First-principles data

With LAK, we obtain for MgHg5SeTe5 (P3m1, #156) (uniaxial [1-100] strain of -1.5%) a volume of 35.9 Å³ per atom. Calculations on PdAgZnAl (F-43m, #216) (lattice fixed to that of PdAgZnIn) with r²SCAN yield a bulk modulus of 74 GPa. With SCAN, we obtain for TiC (P63/mmc, #194) (P = 6 GPa) a density of states within about 0.2 eV of the Fermi level of 0.236 states/eV per atom and a mean Fermi velocity of 4.505 10⁵ m/s. Calculations on ZnIn2GeO6 (R3, #146) with evGW0@r2SCAN yield a calculated smallest direct gap of 3.646 eV. With SevenNet-0 (machine-learned potential), we obtain for LaAuIn5 (P4/mmm, #123) a bulk modulus of 48 GPa. With HSE06, we obtain for SrGaSiH (P3m1, #156) ((10-10) in-plane biaxial strain of +1.2%) a calculated smallest direct gap of 1.679 eV, an energy relative to the unstrained cell of 1.856 meV/atom and a mean in-plane stress, positive in tension of 1.344 GPa. Calculations on InAl6Sb7 (R3, #146) with r²SCAN yield a formation energy of -0.27 eV per atom. Calculations on MgVIr4Ga2 (P4/mmm, #123) with r²SCAN yield a formation energy of -0.56 eV per atom. Calculations on CsRbHgTe (P4222, #93) with TM (remark: doubtful) yield a mean electron effective mass of 0.35 electron masses. With LDA, we obtain for NbMnIrAl (F-43m) a formation energy of -0.52 eV per atom. With GLLB-SC, we obtain for MgCdZnSe3 (P63mc, #186) a mean electron effective mass of 0.14 electron masses. With GGA-PBEsol, we obtain for V4CoNi3Si4 (Pmm2, #25) (P = 2 GPa) a volume of 13.1 Å³ per atom. Calculations on FeCo4Pd (P3m1) with GGA-PBEsol yield a formation energy of 0.08 eV per atom. Calculations on In4AlN3P2 (Cm, #8) with PET-OMAD-S (machine-learned potential) yield an elastic Debye temperature of 349.0 K. Calculations on Cu3AgCd2Si2O4Te4 (C2) with GGA-PBEsol yield a mean electron effective mass of 0.25 electron masses. Calculations on Ga2B2N3As (Imm2, #44) (lattice fixed to that of Al2B2N3As) with r2SCAN+rVV10 yield a mean distance to the nearest neighbour of 1.713 Å and a mean distance from the Ga site to its 3 nearest neighbours of 1.824 Å.